## amorphous La2Si2O7, reaction Si-O + HF → Si-F + H-O of one molecule with one Si-O bond, at one 1.61 Å bond picked for a low transition state, with the attacked Si bonded to 4 O, and the leaving O to 1 Si and 2 La at angles of 121° and 125° to the bond
r2SCAN+rVV10 results
remark: a learned potential made the glass; the attacked bond doesn't fully break
calculated band gap Eg at Γ for the transition structure: 4.91 eV
calculated band gap Eg of the simulation cell (Γ point, product): 4.82 eV

## a-ZnSnO₃, reaction Zn-O + H2O → Zn-OH + H-O of one molecule with one Zn-O bond, at one 1.98 Å bond picked for a low product, with the attacked Zn bonded to 5 O, and the leaving O to 2 Zn and 2 Sn at angles of 94°, 102° and 108° to the bond
r2SCAN+rVV10 results
remark: a learned potential made the glass
calculated electronic gap of the cell at k = 0 before the gas molecule enters: 1.24 eV
calculated zone-centre energy gap of the cell before the neighbouring molecule reacts: 1.20 eV